Computed values

compound; space group; theory; result; measured
Sc₆TeO₁₂; R3̄, #148; Boltzmann equation in the hybrid HSE06; "coherence fraction κC/κL at 300 K (HSE06, BTE) 9.22 %; max/min LTC anisotropy at 300 K (DFT-HSE06 + BTE) 1.36; smallest principal value of the lattice thermal conductivity tensor at 300 K (HSE06) 7.10 W/m-K; mean relative phonon linewidth at 300 K (BTE, HSE06) 1.86 %; average lattice thermal conductivity at 300 K from the Boltzmann transport equation (HSE06) 7.92 W/m-K"; -
TiSc₂O₅; Pnma, #62; Boltzmann equation in the hybrid HSE06; "coherence fraction κC/κL at 300 K (HSE06, BTE) 14.96 %; max/min LTC anisotropy at 300 K (DFT-HSE06 + BTE) 1.36; min. principal κL (300 K, BTE, HSE06) 5.38 W/m-K; mean relative phonon linewidth at 300 K (BTE, HSE06) 2.12 %; κl,avg (HSE06, T = 300 K) 6.28 W/m-K"; -
clinopyroxene ScNaGe₂O₆; -; Boltzmann equation in the hybrid HSE06; "coherence fraction κC/κL at 300 K (HSE06, BTE) 19.00 %; max/min LTC anisotropy at 300 K (DFT-HSE06 + BTE) 1.72; min. principal κL (300 K, BTE, HSE06) 2.45 W/m-K; mean relative phonon linewidth at 300 K (BTE, HSE06) 3.40 %; κl,avg (HSE06, T = 300 K) 3.15 W/m-K"; -
brownmillerite AlFeCa₂O₅; -; Boltzmann equation in the hybrid HSE06; "coherence fraction κC/κL at 300 K (HSE06, BTE) 34.55 %; mean relative phonon linewidth at 300 K (BTE, HSE06) 5.26 %"; -
Zn₂PbSiN₄; Pmn2₁, #31; Boltzmann equation in the hybrid HSE06; "coherence fraction κC/κL at 300 K (HSE06, BTE) 0.43 %; max/min LTC anisotropy at 300 K (DFT-HSE06 + BTE) 1.28; smallest principal value of the lattice thermal conductivity tensor at 300 K (HSE06) 25.5 W/m-K; mean relative phonon linewidth at 300 K (BTE, HSE06) 0.76 %; average lattice thermal conductivity at 300 K from the Boltzmann transport equation (HSE06) 29.62 W/m-K"; -
Gd2S3-type Sc₂O₃; Pnma, #62; Boltzmann equation in the hybrid HSE06; "coherence fraction κC/κL at 300 K (HSE06, BTE) 12.58 %; max/min LTC anisotropy at 300 K (DFT-HSE06 + BTE) 2.20; smallest principal value of the lattice thermal conductivity tensor at 300 K (HSE06) 4.49 W/m-K; mean relative phonon linewidth at 300 K (BTE, HSE06) 2.38 %; average lattice thermal conductivity at 300 K from the Boltzmann transport equation (HSE06) 6.32 W/m-K"; Sc2O3 (bixbyite, Ia-3): thermal conductivity 16.5 W/(m K) (303 K, undoped)
GaZn₂CuTe₄; I4̄2m, #121; Boltzmann equation in the hybrid HSE06; "coherence fraction κC/κL at 300 K (HSE06, BTE) 1.27 %; max/min LTC anisotropy at 300 K (DFT-HSE06 + BTE) 1.04; min. principal κL (300 K, BTE, HSE06) 10.51 W/m-K; mean relative phonon linewidth at 300 K (BTE, HSE06) 1.10 %; κl,avg (HSE06, T = 300 K) 10.66 W/m-K"; -
AlIn₂P₃; I4̄m2, #119; Boltzmann equation in the hybrid HSE06; "coherence fraction κC/κL at 300 K (HSE06, BTE) 0.25 %; HSE06 anisotropy ratio (max/min) of the lattice thermal conductivity at 300 K 1.42; smallest principal value of the lattice thermal conductivity tensor at 300 K (HSE06) 28.6 W/m-K; mean relative phonon linewidth at 300 K (HSE06) 0.5 %; average lattice thermal conductivity at 300 K from the Boltzmann transport equation (HSE06) 36.52 W/m-K"; -
Li3TaO4; P2/c; Boltzmann equation in the hybrid HSE06; "coherence fraction κC/κL at 300 K (HSE06, BTE) 29.83 %; HSE06 anisotropy ratio (max/min) of the lattice thermal conductivity at 300 K 1.52; smallest principal value of the lattice thermal conductivity tensor at 300 K (HSE06) 2.07 W/m-K; mean relative phonon linewidth at 300 K (HSE06) 5.8 %; average lattice thermal conductivity at 300 K from the Boltzmann transport equation (HSE06) 2.54 W/m-K"; -
chalcopyrite BeSiAs2; I-42d; Boltzmann equation in the hybrid HSE06; "coherence fraction κC/κL at 300 K (HSE06, BTE) 0.00 %; max/min LTC anisotropy at 300 K (DFT-HSE06 + BTE) 1.03; min. principal κL (300 K, BTE, HSE06) 137.84 W/m-K; mean relative phonon linewidth at 300 K (BTE, HSE06) 0.20 %; κl,avg (HSE06, T = 300 K) 139.1 W/m-K"; -
Zn₂TeO₅; C2/c, #15; Boltzmann equation in the hybrid HSE06; "coherence fraction κC/κL at 300 K (HSE06, BTE) 15.03 %; max/min LTC anisotropy at 300 K (DFT-HSE06 + BTE) 1.74; min. principal κL (300 K, BTE, HSE06) 2.43 W/m-K; mean relative phonon linewidth at 300 K (BTE, HSE06) 3.07 %; average lattice thermal conductivity at 300 K from the Boltzmann transport equation (HSE06) 3.29 W/m-K; isotropically averaged κph for 20 nm grains at 300 K at the HSE06 level 2.14 W/m-K"; -
Al₃Hf₃N; Fd3̄m, #227; Boltzmann equation in the hybrid HSE06; "coherence fraction κC/κL at 300 K (HSE06, BTE) 3.69 %; mean relative phonon linewidth at 300 K (BTE, HSE06) 0.67 %"; -
MgAg₂SiSe₃S; Cm, #8; Boltzmann equation in the hybrid HSE06; "coherence fraction κC/κL at 300 K (HSE06, BTE) 12.64 %; max/min LTC anisotropy at 300 K (DFT-HSE06 + BTE) 1.29; min. principal κL (300 K, BTE, HSE06) 0.96 W/m-K; mean relative phonon linewidth at 300 K (BTE, HSE06) 4.78 %; κl,avg (HSE06, T = 300 K) 1.09 W/m-K"; -
AlAgSiTe₄; I4̄, #82; Boltzmann equation in the hybrid HSE06; "coherence fraction κC/κL at 300 K (HSE06, BTE) 2.19 %; max/min LTC anisotropy at 300 K (DFT-HSE06 + BTE) 1.08; min. principal κL (300 K, BTE, HSE06) 2.24 W/m-K; mean relative phonon linewidth at 300 K (HSE06) 1.6 %; average lattice thermal conductivity at 300 K from the Boltzmann transport equation (HSE06) 2.30 W/m-K"; -
YCu2ScTe4; P2/m; Boltzmann equation in the hybrid HSE06; "coherence fraction κC/κL at 300 K (HSE06, BTE) 10.80 %; max/min LTC anisotropy at 300 K (DFT-HSE06 + BTE) 1.83; min. principal κL (300 K, BTE, HSE06) 1.22 W/m-K; mean relative phonon linewidth at 300 K (BTE, HSE06) 4.52 %; average lattice thermal conductivity at 300 K from the Boltzmann transport equation (HSE06) 1.65 W/m-K; isotropically averaged κph for 20 nm grains at 300 K at the HSE06 level 0.834 W/m-K"; -
α-Al₂SrO₄; -; Boltzmann equation in the hybrid HSE06; "coherence fraction κC/κL at 300 K (HSE06, BTE) 22.56 %; max/min LTC anisotropy at 300 K (DFT-HSE06 + BTE) 1.17; min. principal κL (300 K, BTE, HSE06) 2.36 W/m-K; mean relative phonon linewidth at 300 K (BTE, HSE06) 2.38 %; κl,avg (HSE06, T = 300 K) 2.6 W/m-K"; -
GaZn₂AgSe₄; I4̄2m, #121; Boltzmann equation in the hybrid HSE06; "coherence fraction κC/κL at 300 K (HSE06, BTE) 2.98 %; max/min LTC anisotropy at 300 K (DFT-HSE06 + BTE) 1.01; min. principal κL (300 K, BTE, HSE06) 3.61 W/m-K; mean relative phonon linewidth at 300 K (BTE, HSE06) 1.88 %; κl,avg (HSE06, T = 300 K) 3.65 W/m-K"; -
Y₇HoO₁₂; I2₁2₁2₁, #24; Boltzmann equation in the hybrid HSE06; "coherence fraction κC/κL at 300 K (HSE06, BTE) 6.66 %; max/min LTC anisotropy at 300 K (DFT-HSE06 + BTE) 1.01; min. principal κL (300 K, BTE, HSE06) 10.31 W/m-K; mean relative phonon linewidth at 300 K (HSE06) 1.4 %; average lattice thermal conductivity at 300 K from the Boltzmann transport equation (HSE06) 10.36 W/m-K"; -
orthorhombic Ca₂Si; -; Boltzmann equation in the hybrid HSE06; "coherence fraction κC/κL at 300 K (HSE06, BTE) 11.89 %; max/min LTC anisotropy at 300 K (DFT-HSE06 + BTE) 1.11; min. principal κL (300 K, BTE, HSE06) 2.26 W/m-K; mean relative phonon linewidth at 300 K (HSE06) 2.1 %; average lattice thermal conductivity at 300 K from the Boltzmann transport equation (HSE06) 2.42 W/m-K"; -
GaBe₂CuSe₄; I4̄2m, #121; Boltzmann equation in the hybrid HSE06; "coherence fraction κC/κL at 300 K (HSE06, BTE) 0.60 %; max/min LTC anisotropy at 300 K (DFT-HSE06 + BTE) 1.17; min. principal κL (300 K, BTE, HSE06) 14.78 W/m-K; mean relative phonon linewidth at 300 K (HSE06) 0.9 %; average lattice thermal conductivity at 300 K from the Boltzmann transport equation (HSE06) 16.46 W/m-K"; -
monoclinic WMgO₄; -; Boltzmann equation in the hybrid HSE06; "coherence fraction κC/κL at 300 K (HSE06, BTE) 5.48 %; max/min LTC anisotropy at 300 K (DFT-HSE06 + BTE) 2.01; smallest principal value of the lattice thermal conductivity tensor at 300 K (HSE06) 4.48 W/m-K; mean relative phonon linewidth at 300 K (BTE, HSE06) 1.75 %; average lattice thermal conductivity at 300 K from the Boltzmann transport equation (HSE06) 6.49 W/m-K"; -
BiLuSr₂O₆; P2₁/c, #14; Boltzmann equation in the hybrid HSE06; "coherence fraction κC/κL at 300 K (HSE06, BTE) 10.88 %; max/min LTC anisotropy at 300 K (DFT-HSE06 + BTE) 1.09; smallest principal value of the lattice thermal conductivity tensor at 300 K (HSE06) 3.69 W/m-K; mean relative phonon linewidth at 300 K (BTE, HSE06) 2.85 %; average lattice thermal conductivity at 300 K from the Boltzmann transport equation (HSE06) 3.81 W/m-K"; -
ordered ZnTe₀.₂₅S₀.₇₅; R3m, #160; Boltzmann equation in the hybrid HSE06; "coherence fraction κC/κL at 300 K (HSE06, BTE) 2.00 %; max/min LTC anisotropy at 300 K (DFT-HSE06 + BTE) 1.42; min. principal κL (300 K, BTE, HSE06) 8.29 W/m-K; mean relative phonon linewidth at 300 K (HSE06) 2.0 %; average lattice thermal conductivity at 300 K from the Boltzmann transport equation (HSE06) 10.61 W/m-K"; -
TmKO₂; R3̄m, #166; Boltzmann equation in the hybrid HSE06; "coherence fraction κC/κL at 300 K (HSE06, BTE) 1.43 %; max/min LTC anisotropy at 300 K (DFT-HSE06 + BTE) 3.11; min. principal κL (300 K, BTE, HSE06) 4.13 W/m-K; mean relative phonon linewidth at 300 K (BTE, HSE06) 1.91 %; κl,avg (HSE06, T = 300 K) 9.96 W/m-K"; -